DFT results

ordered Si1.5Ge1.5N4 (R-3m, no. 166)
functional: HSE12s+SOC
computed bandgap energy: 4.17 eV

Al2Co3Nb (P4/mmm, no. 123)
functional: HSEsol
computed bandgap energy: 0.00 eV